Computed values

## rhombohedral (R3m) InGaZnO<sub>4</sub> in which 6.25% of the Ga is replaced by Nb ([Nb] = 7.7×10²⁰ cm⁻³), crystal with Ga and Zn in separate layers, periodic array of neutral dopants, at the undoped r2SCAN lattice, site symmetry m, no spin-orbit coupling
LAK on r2SCAN geometries results
remark: not checked against measurements; another form is close in energy, and other methods may prefer it
atom-projected weight of Nb at the conduction band edge E<sub>C</sub>: 0.5 %
E<sub>c</sub>(minority spin) − E<sub>c</sub>(majority spin): 0.008 eV